Calculated properties

We ran r2SCAN molecular dynamics on the recoil ejection of Zn from the surface of reconstructed OH-terminated amorphous InGaZnO4 surface after OH-to-Br exchange at 3.4 nm⁻² (0 K, 1.16 nm² cell, Zn kicked outward along the normal, 3 Zn-O and 1 Zn-Br bonds to the surface, 1.80 Å below the topmost atom) (remark: not checked against measurements; a learned potential made the glass) and found that its estimated outward translational energy of the desorbed Zn atom after a recoil of 13.34 eV is 0.04 eV.